Computed values

According to G0W0@ωB97X-D3(BJ)//ωB97X-D3(BJ), gaseous AlI3 (name: aluminium triiodide) (remark: not checked against measurements) has a vertical ionization energy from occupied level 2 (counted from the HOMO, degenerate levels as one) of 10.3 eV, a vertical ionization energy from occupied level 3 (counted from the HOMO, degenerate levels as one) of 11.0 eV, a vertical ionization energy from occupied level 4 (counted from the HOMO, degenerate levels as one) of 11.9 eV, a vertical ionization energy from occupied level 5 (counted from the HOMO, degenerate levels as one) of 14.2 eV, a vertical ionization energy from occupied level 6 (counted from the HOMO, degenerate levels as one) of 21.3 eV and a vertical ionization energy from occupied level 7 (counted from the HOMO, degenerate levels as one) of 21.8 eV. According to G0W0@ωB97X-D3(BJ)//ωB97X-D3(BJ), gaseous In(CF3)3 (name: tris(trifluoromethyl)indium) (remark: not checked against measurements) has a vertical ionization energy from occupied level 2 (counted from the HOMO, degenerate levels as one) of 14.3 eV, a vertical ionization energy from occupied level 3 (counted from the HOMO, degenerate levels as one) of 15.5 eV, a vertical ionization energy from occupied level 4 (counted from the HOMO, degenerate levels as one) of 16.0 eV, a vertical ionization energy from occupied level 5 (counted from the HOMO, degenerate levels as one) of 17.0 eV, a vertical ionization energy from occupied level 6 (counted from the HOMO, degenerate levels as one) of 19.3 eV and a vertical ionization energy from occupied level 7 (counted from the HOMO, degenerate levels as one) of 20.0 eV. At the G0W0@ωB97X-D3(BJ)//ωB97X-D3(BJ) level, gaseous MgH(iPr) (name: hydrido(isopropyl)magnesium) (remark: not checked against measurements) shows a vertical ionization energy from occupied level 2 (counted from the HOMO, degenerate levels as one) of 10.6 eV, a vertical ionization energy from occupied level 3 (counted from the HOMO, degenerate levels as one) of 11.8 eV, a vertical ionization energy from occupied level 4 (counted from the HOMO, degenerate levels as one) of 11.8 eV, a vertical ionization energy from occupied level 5 (counted from the HOMO, degenerate levels as one) of 13.4 eV, a vertical ionization energy from occupied level 6 (counted from the HOMO, degenerate levels as one) of 13.8 eV and a vertical ionization energy from occupied level 7 (counted from the HOMO, degenerate levels as one) of 14.7 eV. At the G0W0@ωB97X-D3(BJ)//ωB97X-D3(BJ) level, gaseous [Al(NMe2)3]2 (name: tris(dimethylamido)aluminium dimer) (remark: not checked against measurements) shows a vertical ionization energy from occupied level 2 (counted from the HOMO, degenerate levels as one) of 7.9 eV, a vertical ionization energy from occupied level 3 (counted from the HOMO, degenerate levels as one) of 10.0 eV, a vertical ionization energy from occupied level 4 (counted from the HOMO, degenerate levels as one) of 11.1 eV, a vertical ionization energy from occupied level 5 (counted from the HOMO, degenerate levels as one) of 11.4 eV, a vertical ionization energy from occupied level 6 (counted from the HOMO, degenerate levels as one) of 11.7 eV and a vertical ionization energy from occupied level 7 (counted from the HOMO, degenerate levels as one) of 12.4 eV. At the G0W0@ωB97X-D3(BJ)//ωB97X-D3(BJ) level, gaseous In(OSiH3) (name: (siloxo)indium) (remark: not checked against measurements) shows a vertical ionization energy from occupied level 2 (counted from the HOMO, degenerate levels as one) of 10.5 eV, a vertical ionization energy from occupied level 3 (counted from the HOMO, degenerate levels as one) of 12.7 eV, a vertical ionization energy from occupied level 4 (counted from the HOMO, degenerate levels as one) of 14.1 eV, a vertical ionization energy from occupied level 5 (counted from the HOMO, degenerate levels as one) of 17.3 eV, a vertical ionization energy from occupied level 6 (counted from the HOMO, degenerate levels as one) of 24.7 eV and a vertical ionization energy from occupied level 7 (counted from the HOMO, degenerate levels as one) of 28.8 eV. According to G0W0@ωB97X-D3(BJ)//ωB97X-D3(BJ), gaseous ZnEt(OiPr) (name: ethyl(isopropoxo)zinc) (remark: not checked against measurements) has a vertical ionization energy from occupied level 2 (counted from the HOMO, degenerate levels as one) of 9.6 eV, a vertical ionization energy from occupied level 3 (counted from the HOMO, degenerate levels as one) of 10.5 eV, a vertical ionization energy from occupied level 4 (counted from the HOMO, degenerate levels as one) of 12.5 eV, a vertical ionization energy from occupied level 5 (counted from the HOMO, degenerate levels as one) of 12.6 eV, a vertical ionization energy from occupied level 6 (counted from the HOMO, degenerate levels as one) of 12.9 eV and a vertical ionization energy from occupied level 7 (counted from the HOMO, degenerate levels as one) of 13.2 eV. According to G0W0@ωB97X-D3(BJ)//ωB97X-D3(BJ), gaseous AlMe2(OH) (name: hydroxodimethylaluminium) (remark: not checked against measurements) has a vertical ionization energy from occupied level 2 (counted from the HOMO, degenerate levels as one) of 11.7 eV, a vertical ionization energy from occupied level 3 (counted from the HOMO, degenerate levels as one) of 11.9 eV, a vertical ionization energy from occupied level 4 (counted from the HOMO, degenerate levels as one) of 13.0 eV, a vertical ionization energy from occupied level 5 (counted from the HOMO, degenerate levels as one) of 13.9 eV, a vertical ionization energy from occupied level 6 (counted from the HOMO, degenerate levels as one) of 14.1 eV and a vertical ionization energy from occupied level 7 (counted from the HOMO, degenerate levels as one) of 17.0 eV. At the G0W0@ωB97X-D3(BJ)//ωB97X-D3(BJ) level, gaseous InH3(py) (name: trihydrido(pyridine)indium) (remark: not checked against measurements) shows a vertical ionization energy from occupied level 2 (counted from the HOMO, degenerate levels as one) of 10.5 eV, a vertical ionization energy from occupied level 3 (counted from the HOMO, degenerate levels as one) of 11.1 eV, a vertical ionization energy from occupied level 4 (counted from the HOMO, degenerate levels as one) of 11.4 eV, a vertical ionization energy from occupied level 5 (counted from the HOMO, degenerate levels as one) of 13.5 eV, a vertical ionization energy from occupied level 6 (counted from the HOMO, degenerate levels as one) of 13.9 eV and a vertical ionization energy from occupied level 7 (counted from the HOMO, degenerate levels as one) of 14.7 eV. According to G0W0@ωB97X-D3(BJ)//ωB97X-D3(BJ), gaseous AlMe2(OEt) (name: ethoxodimethylaluminium) (remark: not checked against measurements) has a vertical ionization energy from occupied level 2 (counted from the HOMO, degenerate levels as one) of 10.5 eV, a vertical ionization energy from occupied level 3 (counted from the HOMO, degenerate levels as one) of 10.8 eV, a vertical ionization energy from occupied level 4 (counted from the HOMO, degenerate levels as one) of 12.2 eV, a vertical ionization energy from occupied level 5 (counted from the HOMO, degenerate levels as one) of 13.2 eV, a vertical ionization energy from occupied level 6 (counted from the HOMO, degenerate levels as one) of 13.6 eV and a vertical ionization energy from occupied level 7 (counted from the HOMO, degenerate levels as one) of 13.9 eV. According to G0W0@ωB97X-D3(BJ)//ωB97X-D3(BJ), gaseous SnH3(NCO) (name: trihydrido(isocyanato)tin) (remark: not checked against measurements) has a vertical ionization energy from occupied level 2 (counted from the HOMO, degenerate levels as one) of 12.8 eV, a vertical ionization energy from occupied level 3 (counted from the HOMO, degenerate levels as one) of 15.1 eV, a vertical ionization energy from occupied level 4 (counted from the HOMO, degenerate levels as one) of 15.6 eV, a vertical ionization energy from occupied level 5 (counted from the HOMO, degenerate levels as one) of 17.1 eV, a vertical ionization energy from occupied level 6 (counted from the HOMO, degenerate levels as one) of 19.0 eV and a vertical ionization energy from occupied level 7 (counted from the HOMO, degenerate levels as one) of 28.4 eV. According to G0W0@ωB97X-D3(BJ)//ωB97X-D3(BJ), gaseous Zn(OH)2 (name: dihydroxozinc) (remark: not checked against measurements) has a vertical ionization energy from occupied level 2 (counted from the HOMO, degenerate levels as one) of 12.0 eV, a vertical ionization energy from occupied level 3 (counted from the HOMO, degenerate levels as one) of 12.4 eV, a vertical ionization energy from occupied level 4 (counted from the HOMO, degenerate levels as one) of 15.3 eV, a vertical ionization energy from occupied level 5 (counted from the HOMO, degenerate levels as one) of 15.8 eV, a vertical ionization energy from occupied level 6 (counted from the HOMO, degenerate levels as one) of 18.1 eV and a vertical ionization energy from occupied level 7 (counted from the HOMO, degenerate levels as one) of 18.7 eV. According to G0W0@ωB97X-D3(BJ)//ωB97X-D3(BJ), gaseous AlCl2(OSiMe3) (name: dichloro(trimethylsiloxo)aluminium) (remark: not checked against measurements) has a vertical ionization energy from occupied level 2 (counted from the HOMO, degenerate levels as one) of 12.0 eV, a vertical ionization energy from occupied level 3 (counted from the HOMO, degenerate levels as one) of 12.3 eV, a vertical ionization energy from occupied level 4 (counted from the HOMO, degenerate levels as one) of 12.6 eV, a vertical ionization energy from occupied level 5 (counted from the HOMO, degenerate levels as one) of 12.6 eV, a vertical ionization energy from occupied level 6 (counted from the HOMO, degenerate levels as one) of 12.7 eV and a vertical ionization energy from occupied level 7 (counted from the HOMO, degenerate levels as one) of 13.1 eV. According to G0W0@ωB97X-D3(BJ)//ωB97X-D3(BJ), gaseous AlH3(SMe2) (name: (dimethyl sulfide)trihydridoaluminium) (remark: not checked against measurements) has a vertical ionization energy from occupied level 2 (counted from the HOMO, degenerate levels as one) of 10.5 eV, a vertical ionization energy from occupied level 3 (counted from the HOMO, degenerate levels as one) of 12.4 eV, a vertical ionization energy from occupied level 4 (counted from the HOMO, degenerate levels as one) of 13.9 eV, a vertical ionization energy from occupied level 5 (counted from the HOMO, degenerate levels as one) of 14.0 eV, a vertical ionization energy from occupied level 6 (counted from the HOMO, degenerate levels as one) of 15.3 eV and a vertical ionization energy from occupied level 7 (counted from the HOMO, degenerate levels as one) of 15.7 eV. At the G0W0@ωB97X-D3(BJ)//ωB97X-D3(BJ) level, gaseous Al(tBu) (name: (tert-butyl)aluminium) (remark: not checked against measurements) shows a vertical ionization energy from occupied level 2 (counted from the HOMO, degenerate levels as one) of 10.8 eV, a vertical ionization energy from occupied level 3 (counted from the HOMO, degenerate levels as one) of 11.7 eV, a vertical ionization energy from occupied level 4 (counted from the HOMO, degenerate levels as one) of 13.1 eV, a vertical ionization energy from occupied level 5 (counted from the HOMO, degenerate levels as one) of 13.7 eV, a vertical ionization energy from occupied level 6 (counted from the HOMO, degenerate levels as one) of 15.0 eV and a vertical ionization energy from occupied level 7 (counted from the HOMO, degenerate levels as one) of 15.6 eV. According to G0W0@ωB97X-D3(BJ)//ωB97X-D3(BJ), gaseous Ga(O2CH) (name: (formato)gallium) (remark: not checked against measurements) has a vertical ionization energy from occupied level 2 (counted from the HOMO, degenerate levels as one) of 11.4 eV, a vertical ionization energy from occupied level 3 (counted from the HOMO, degenerate levels as one) of 13.7 eV, a vertical ionization energy from occupied level 4 (counted from the HOMO, degenerate levels as one) of 15.3 eV, a vertical ionization energy from occupied level 5 (counted from the HOMO, degenerate levels as one) of 16.1 eV, a vertical ionization energy from occupied level 6 (counted from the HOMO, degenerate levels as one) of 16.9 eV and a vertical ionization energy from occupied level 7 (counted from the HOMO, degenerate levels as one) of 20.4 eV. At the G0W0@ωB97X-D3(BJ)//ωB97X-D3(BJ) level, gaseous GaCl2(OCH2CF3) (name: dichloro(2,2,2-trifluoroethoxo)gallium) (remark: not checked against measurements) shows a vertical ionization energy from occupied level 2 (counted from the HOMO, degenerate levels as one) of 12.0 eV, a vertical ionization energy from occupied level 3 (counted from the HOMO, degenerate levels as one) of 12.2 eV, a vertical ionization energy from occupied level 4 (counted from the HOMO, degenerate levels as one) of 12.7 eV, a vertical ionization energy from occupied level 5 (counted from the HOMO, degenerate levels as one) of 12.8 eV, a vertical ionization energy from occupied level 6 (counted from the HOMO, degenerate levels as one) of 13.6 eV and a vertical ionization energy from occupied level 7 (counted from the HOMO, degenerate levels as one) of 15.0 eV.